DFT results

With WC, we obtain for yttrium orthoaluminate (11-20) (space group R-3c) (10.6 Å thick film) (remark: doubtful: it includes the strain energy of another functional's geometry) a γ_surf of 1.6 J/m^2.

With DFT (r2SCAN), we obtain for In3ScC3 (11-20) (space group P-6m2) (3.8 Å thick film) a γ_surf of 0.4 J/m^2.

With DFT (PBE), we obtain for TiZr2Hf2N5 (space group R-3m) a N(E) within ~0.4 eV of EF of 0.339 states/eV per atom.

Calculations on Al5Ga3Sb3As5 (space group Cm) with DFT (PBE) yield an energy of mixing ΔE_mix (reference states: Ga3Al5Sb8 and Ga3Al5As8, both in space group Cm) of 32.67 meV/atom.

Calculations on La2Al2I (space group P63/mmc) with PET-OMAD-S (machine-learned potential) yield a ΔEf of -0.8 eV atom⁻¹.

Calculations on a neutral Va(Hf) center (next to 4 C and 2 N) in Hf2CN (space group P4/mmm) (32 atoms/cell) with DFT (PBE) yield an avg. 1NN radial relaxation around the defect (+ outward, − inward) of 0.081 angstrom and a max. displacement of host atoms of 0.100 angstrom.

With vdW-DF-C09, we obtain for CuAgLi4Sb2 (11-20) (space group R3m) (9.2 Å thick film) (remark: doubtful: it includes the strain energy of another functional's geometry) a γ_surf of 0.8 J/m^2.

With DFT (r2SCAN), we obtain for Pb2Ge2SeS2Te3 (space group Cm) a N(E) within ~0.4 eV of EF of 0.364 states/eV per atom.

With hybrid DFT (HSE06), we obtain for Na14Mn2O9 (space group P-3) a theoretical widest gap in the density of states around EF of 1.992 eV, a theoretical energy of the lowest unoccupied state relative to the highest occupied state of 1.992 eV and a highest spin moment of any atom of 4.429 Bohr magnetons.

With DFT (PBEsol), we obtain for a P(As) center in CuPt-type Ga2AsSb (on 1 of 7 sublattice sites) a substitution energy of 0.0 eV.

With DFT (PBEsol), we obtain for InGaAlSb2As (space group Pm) an energy of mixing ΔE_mix (reference states: InGaAlAs3 and InGaAlSb3, both in space group Pm) of 29.63 meV/atom.

With MACE-MPA-0 (machine-learned potential), we obtain for wurtzite gallium nitride (10-10) (space group P63mc) (5.5 Å thick film) a γ_surf of 1.4 J/m^2.

With r2SCAN+rVV10, we obtain for polar orthorhombic zirconia a theoretical band gap of 4.4 eV. When ZrO2 (phase not stated) is measured, the band gap is 5.8 eV.

Calculations on a neutral Va(Zn) center in Zn2Mg2BaSi3 (space group P-4m2) (32-atom supercell, referenced to the pure elements) with DFT (PBEsol) yield a defect formation energy of 1.1 eV.

Calculations on the (11-20) surface of SnSiC2 (space group P63mc) (5.0 Å film) with PET-OMat-S (machine-learned potential) yield a γ_surf of 1.7 J/m^2.

With DFT (PBE), we obtain for InGaTe2 (space group R-3m) a N(E) within ~0.2 eV of EF of 0.427 states/eV per atom and a mean Fermi velocity ⟨vF⟩ of 9.167 10⁵ m/s.